DFT results

When BN in P63/mmc (layered hexagonal structure, in tension along [10-10], other stresses relaxed) is calculated with r²SCAN+rVV10, the separation of the boron–nitrogen neighbours most extended by the load at 0% applied tensile strain is 1.443 Å, the separation of the boron–nitrogen neighbours most extended by the load at 1% applied tensile strain is 1.454 Å, the separation of the boron–nitrogen neighbours most extended by the load at 2.5% applied tensile strain is 1.471 Å, the separation of the boron–nitrogen neighbours most extended by the load at 5% applied tensile strain is 1.505 Å, the separation of the boron–nitrogen neighbours most extended by the load at 7.5% applied tensile strain is 1.541 Å and the separation of the boron–nitrogen neighbours most extended by the load at 10% applied tensile strain is 1.584 Å.